DFT results

compound & symmetry & system & theory & remark & result \\
\hline
orthorhombic SrAgPO4 & Cmcm, orthorhombic & - & r2SCAN & - & harmonic mean of the directional hole effective masses 1.517 mₑ; maximum zone-centre vibrational frequency of the computational cell 1059 cm^-1 \\
RbInO2 & R-3m & - & r²SCAN+D4 & without LO-TO splitting & maximum zone-center phonon frequency (no LO-TO splitting) 485 cm^-1 \\
RbIn2 & Imma & - & r2SCAN & - & density 5.137 g cm⁻³; average nearest-neighbour interatomic distance 3.254 Å; lattice parameter a 5.206 Å; unit cell dimension b 9.095 Å; ⟨d⟩ from the Rb site to its 14 NNs 3.855 Å \\
tetragonal ordered AlP0.4Sb0.6 & I-4m2, tetragonal & - & PET-OMat-S+D3(BJ) (machine-learned potential) & - & elastic stiffness coefficient c44 43.30 GPa; ν_VRH 0.282; hardness (Vickers, empirical estimate) 4.985 GPa; polycrystalline longitudinal sound velocity 5.426 km s⁻¹; aggregate shear-wave velocity V_S 2.988 km s⁻¹; Debye temperature from elastic wave velocities 338.0 K \\
rhombohedral ordered Si0.5Ge0.1Sn0.4 & R3m, rhombohedral & at a pressure of 4 GPa & rev-vdW-DF2 & - & density of states N(E) averaged over approximately E_F ± 0.2 eV 0.028 states/eV per atom \\
orthorhombic bismuth oxysulfide & Pnnm, orthorhombic & - & r²SCAN+D3(BJ)-ATM & - & total (electronic + ionic) dielectric constant 221.0 \\
tetragonal Nb2Au & P4/nmm, tetragonal & - & r2SCAN & - & bulk resistivity × MFP, c direction 13.15 10⁻¹⁶ Ω m² \\
hexagonal ScGaO3 & P6_3/mmc, hexagonal & - & optB86b-vdW & - & volume 11.1 Å³ per atom \\